Simulation summary

[SCAN] YAl3N4 [No. 8] (remark: doubtful: it includes the strain energy of another functional's geometry): formation energy from the elements = -1.51 eV atom⁻¹
[PET-OMat-S (machine-learned potential)] Zn2SnGeN4 [No. 7]: formation energy from the elements = -0.11 eV atom⁻¹
[revPBE] Mg2SiGeO6 [No. 8] (remark: doubtful: it includes the strain energy of another functional's geometry): formation energy from the elements = -2.17 eV atom⁻¹
[MACE-MPA-0 (machine-learned potential)] Al2NP [No. 26]: formation energy from the elements = -0.92 eV atom⁻¹
[r²SCAN] Ge2Si3C3Sn2 [No. 160]: formation energy from the elements = 0.47 eV atom⁻¹
[rev-vdW-DF2] TiSnPt2S2Se6 [No. 8]: formation energy from the elements = -0.56 eV atom⁻¹
[DFT-LDA] WMo3O12 [No. 6] (remark: doubtful: it includes the strain energy of another functional's geometry): formation energy from the elements = -2.27 eV atom⁻¹
[GGA-PBEsol] Zn3SeTe2 [No. 8]: formation energy from the elements = -0.46 eV atom⁻¹